Computed values

the reaction AlCpCl2* → AlCl2* + (Cp)* on Al/Ni-terminated NiAl(110) / harmonic transition-state theory on RPBE//rev-vdW-DF2 / lg(k_fwd/s⁻¹) at 200 °C 6.2 / lg(k_fwd/s⁻¹) at 300 °C 7.2 / lg(k_fwd/s⁻¹) at 400 °C 7.8 / log10 of the reverse rate constant in s⁻¹ at 300 °C, per site at unit coverages 9.2 / log10 of the probability of reaction per surface impingement from the gas at 300 °C -7.7
reaction Ti(CH3NCH2)(N(CH3)2)Cl2* → Ti(N(CH3)2)Cl2* + CH3NCH2* on Si/Ti-terminated C54-TiSi2(131) (axes a < b < c) / harmonic transition-state theory on rev-vdW-DF2 (remark: this method missed its lab check on barriers) / lg(k_fwd/s⁻¹) at 200 °C 9.6 / lg(k_fwd/s⁻¹) at 300 °C 10.1 / lg(k_fwd/s⁻¹) at 400 °C 10.5 / log10 of the reverse rate constant in s⁻¹ at 300 °C, per site at unit coverages 2.8
conversion of the ring species cyclo[CCHCHCHCHCH]* to cyclo[CCCHCHCHCH]* with release of H* onto Ir(111) / harmonic transition-state theory on r2SCAN+rVV10//rev-vdW-DF2 (remark: the same calculation in rev-vdW-DF2 missed its lab check on barriers) / lg(k_fwd/s⁻¹) at 200 °C 2.1 / lg(k_fwd/s⁻¹) at 300 °C 4.2 / lg(k_fwd/s⁻¹) at 400 °C 5.7 / log10 of the reverse rate constant in s⁻¹ at 300 °C, per site at unit coverages 5.1
surface reaction CH3CH(CH)NC(CH3)NCH(CH3)CH3_ads → CH3CH(CH3)NC(CH3)N_ads + CH3CHCH_ads at the Al/Co-terminated (110) surface of CoAl / harmonic transition-state theory on optB88-vdW//rev-vdW-DF2 (remark: the same calculation in rev-vdW-DF2 missed its lab check on barriers; the program warned about an electronic state) / lg(k_fwd/s⁻¹) at 200 °C 5.6 / lg(k_fwd/s⁻¹) at 300 °C 7.0 / lg(k_fwd/s⁻¹) at 400 °C 8.0 / log10 of the reverse rate constant in s⁻¹ at 300 °C, per site at unit coverages -0.9
MoO2Cl2* dissociation to MoO2Cl* + Cl* on H/Mo(110) with 5.3 H atoms/nm², surface cell area 1.12 nm² / harmonic transition-state theory on optB88-vdW//rev-vdW-DF2 (remark: the same calculation in rev-vdW-DF2 missed its lab check on clean surfaces' barriers; it may split as it lands; may be too fast, as any rise to the separated fragments isn't counted) / lg(k_fwd/s⁻¹) at 200 °C 8.1 / lg(k_fwd/s⁻¹) at 300 °C 8.9 / lg(k_fwd/s⁻¹) at 400 °C 9.5
CH3C(CH2)CH3* → CH3C(CH)CH3* + H* on Ru(10-11) / harmonic transition-state theory on r2SCAN+rVV10//rev-vdW-DF2 (remark: the same calculation in rev-vdW-DF2 missed its lab check on barriers) / lg(k_fwd/s⁻¹) at 200 °C 11.0 / lg(k_fwd/s⁻¹) at 300 °C 11.4 / lg(k_fwd/s⁻¹) at 400 °C 11.7 / log10 of the reverse rate constant in s⁻¹ at 300 °C, per site at unit coverages 6.2 / log10 of the probability of reaction per surface impingement from the gas at 300 °C 0.0
dissociative splitting of P2(ads) to 2 P(ads) over Al-terminated RuAl (100) / harmonic transition-state theory on optB88-vdW//rev-vdW-DF2 (remark: the same calculation in rev-vdW-DF2 missed its lab check on barriers) / lg(k_fwd/s⁻¹) at 200 °C 10.9 / lg(k_fwd/s⁻¹) at 300 °C 11.2 / lg(k_fwd/s⁻¹) at 400 °C 11.4 / log10 of the reverse rate constant in s⁻¹ at 300 °C, per site at unit coverages 1.6
surface reaction CH2C(C)O_ads → CH2CO_ads + C_ads over Rh(111) / harmonic transition-state theory on optB88-vdW//rev-vdW-DF2 (remark: the same calculation in rev-vdW-DF2 missed its lab check on barriers) / lg(k_fwd/s⁻¹) at 200 °C 8.5 / lg(k_fwd/s⁻¹) at 300 °C 9.4 / lg(k_fwd/s⁻¹) at 400 °C 10.1 / log10 of the reverse rate constant in s⁻¹ at 300 °C, per site at unit coverages 6.3
reaction Al(acac)* → Al* + acac* on Al-terminated θ-CuAl2(001), acac: acetylacetonate / harmonic transition-state theory on RPBE//rev-vdW-DF2 (remark: the surface itself rearranges; DFT didn't follow the whole path) / lg(k_fwd/s⁻¹) at 200 °C 6.6 / lg(k_fwd/s⁻¹) at 300 °C 7.8 / lg(k_fwd/s⁻¹) at 400 °C 8.6 / log10 of the reverse rate constant in s⁻¹ at 300 °C, per site at unit coverages 2.6
dissociation of SiCl2N(C(CH3)(NCH3))(CH3)* into Me-amd* and SiCl2* on the Ni-terminated δ-Ni2Si(100) surface (axes b < a < c), Me-amd: N,N'-dimethylacetamidinate / harmonic transition-state theory on optB88-vdW//rev-vdW-DF2 (remark: the same calculation in rev-vdW-DF2 missed its lab check on barriers) / lg(k_fwd/s⁻¹) at 200 °C 8.0 / lg(k_fwd/s⁻¹) at 300 °C 8.7 / lg(k_fwd/s⁻¹) at 400 °C 9.3 / log10 of the reverse rate constant in s⁻¹ at 300 °C, per site at unit coverages 10.5
BH2OCH(CH2N(CH3)2)(CH3)* → dmap* + BH2* on Ni(111), dmap: 1-dimethylamino-2-propoxide / harmonic transition-state theory on rev-vdW-DF2 (remark: this method missed its lab check on barriers) / lg(k_fwd/s⁻¹) at 200 °C 1.3 / lg(k_fwd/s⁻¹) at 300 °C 3.4 / lg(k_fwd/s⁻¹) at 400 °C 4.8 / log10 of the reverse rate constant in s⁻¹ at 300 °C, per site at unit coverages 6.7 / log10 of the probability of reaction per surface impingement from the gas at 300 °C 0.0
the reaction CHNH2* → NH2* + CH* on Si-terminated CoSi2(111) / harmonic transition-state theory on rev-vdW-DF2 (remark: this method missed its lab check on barriers) / lg(k_fwd/s⁻¹) at 200 °C 4.9 / lg(k_fwd/s⁻¹) at 300 °C 6.4 / lg(k_fwd/s⁻¹) at 400 °C 7.5 / log10 of the reverse rate constant in s⁻¹ at 300 °C, per site at unit coverages 4.5
Ti(C2H5)F3* + H* → TiF3* + C2H6* on γ-TiAl(110) (Al termination) / harmonic transition-state theory on optB88-vdW//rev-vdW-DF2 (remark: the same calculation in rev-vdW-DF2 missed its lab check on barriers; a much lower path may exist) / log₁₀(k_1/s⁻¹), forward step, per site with θ = 1 for each adsorbed reactant, T = 200 °C 1.0 / log₁₀(k_1/s⁻¹), forward step, per site with θ = 1 for each adsorbed reactant, T = 300 °C 3.3 / log₁₀(k_1/s⁻¹), forward step, per site with θ = 1 for each adsorbed reactant, T = 400 °C 4.9 / log10 of the reverse rate constant in s⁻¹ at 300 °C, per site at unit coverages 5.4
the reaction SiClF* → SiF* + Cl* on Si-terminated tetragonal MoSi2(112) / harmonic transition-state theory on optB88-vdW//rev-vdW-DF2 (remark: the same calculation in rev-vdW-DF2 missed its lab check on barriers) / lg(k_fwd/s⁻¹) at 200 °C 8.9 / lg(k_fwd/s⁻¹) at 300 °C 9.5 / lg(k_fwd/s⁻¹) at 400 °C 10.0
CH3OH* → CH2OH* + H* on Pt(111) / harmonic transition-state theory on r2SCAN+rVV10//rev-vdW-DF2 (remark: the same calculation in rev-vdW-DF2 missed its lab check on barriers) / lg(k_fwd/s⁻¹) at 200 °C 7.5 / lg(k_fwd/s⁻¹) at 300 °C 8.4 / lg(k_fwd/s⁻¹) at 400 °C 9.1 / log10 of the reverse rate constant in s⁻¹ at 300 °C, per site at unit coverages 4.4 / log10 of the probability of reaction per surface impingement from the gas at 300 °C -1.5
SiF2CH3* -> SiFCH3* + F* on RhSi(011) with the MnP structure, Si-terminated, in the b < a < c setting / harmonic transition-state theory on RPBE//rev-vdW-DF2 (remark: the saddle has no imaginary mode on a rigid slab) / lg(k_fwd/s⁻¹) at 200 °C 11.4 / lg(k_fwd/s⁻¹) at 300 °C 11.5 / lg(k_fwd/s⁻¹) at 400 °C 11.6 / log10 of the reverse rate constant in s⁻¹ at 300 °C, per site at unit coverages 6.9